How well do first-principles methods describe NaCl-type PuP?

Band gap. Calculations give 0.00 eV with LDA, 0.00 eV with MGGAC, 0.00 eV with r2SCAN, 0.00 eV with HSE12s, 0.00 eV with BEEF-vdW, 0.00 eV with PBEsol+SOC, 0.00 eV with HSE06, 0.00 eV with PBEsol and 0.00 eV with optB88-vdW. Experiment gives 0 eV (a metal, no gap).

Lattice constant a. Calculations give 5.573 Å with PBEsol. Measurements give 5.664 Å (fcc).

Net moment. Calculations give 2.492 μB/atom with HSE06, 2.498 μB/atom with BEEF-vdW, 2.49 μB/atom with HSE12s, 2.455 μB/atom with MGGAC, 2.441 μB/atom with optB88-vdW, 2.451 μB/atom with PBEsol, 2.414 μB/atom with LDA, 2.2 μB/atom with PBEsol+SOC and 2.496 μB/atom with r2SCAN. Measurements give 0.385 μB (saturation moment per atom, NaCl type, extrapolated to 0 K), 0.21 μB (saturation moment per atom, NaCl type, extrapolated to 0 K) and 0.25 μB (saturation moment per atom, NaCl type, approximate).